Calculated properties

With DFT-PBEsol, we obtain for NiBeSi (P-3m1) an enthalpy of formation of -0.23 eV/atom. Calculations on Y2BrCl5 (Pm) with r2SCAN+rVV10 yield an enthalpy of formation of -2.59 eV/atom. Calculations on zircon-type ScAsO$_{4}$ with DFT-PBE yield an enthalpy of formation of -2.22 eV/atom. Calculations on Cs$_{2}$LiAlF$_{6}$ (Fm$\bar{3}$m) with hybrid DFT (HSE06) yield an enthalpy of formation of -3.23 eV/atom. Calculations on NaCrVF$_{6}$ (P$\bar{3}$1c) with DFT-PBE yield an enthalpy of formation of -2.63 eV/atom. With DFT-PBE, we obtain for cubic perovskite EuPdH$_{3}$ an enthalpy of formation of -0.53 eV/atom. Calculations on KLaW$_{2}$O$_{8}$ (I$\bar{4}$) with hybrid DFT (HSE06) yield an enthalpy of formation of -2.57 eV/atom. Calculations on MnBe$_{12}$ (I4/mmm) with r2SCAN+rVV10 yield an enthalpy of formation of -0.05 eV/atom. With DFT-PBE, we obtain for antiperovskite Ca3SnO (Pm-3m) an enthalpy of formation of -1.62 eV/atom. Calculations on MoSeCl3 (C2/c) with r2SCAN+rVV10 yield an enthalpy of formation of -1.02 eV/atom. Calculations on GdYb$_{3}$O$_{4}$F (R3m) with DFT (r2SCAN) yield an enthalpy of formation of -3.38 eV/atom. With DFT-PBE, we obtain for LaIr$_{2}$B$_{2}$C (I4/mmm) an enthalpy of formation of -0.56 eV/atom. Calculations on Ta$_{4}$FeP (I422) with DFT (r2SCAN) yield an enthalpy of formation of -0.51 eV/atom. Calculations on LiMgN (Pnma) with DFT (r2SCAN) yield an enthalpy of formation of -0.78 eV/atom. Calculations on Na$_{2}$PtP$_{2}$ (P2$_{1}$/c) with r2SCAN+rVV10 yield an enthalpy of formation of -0.69 eV/atom. Calculations on PtS2 (Pbca) with r2SCAN+rVV10 yield an enthalpy of formation of -0.37 eV/atom. When PtS2 (P-3m1) is measured, the formation enthalpy is -26 kcal/mol (298 K).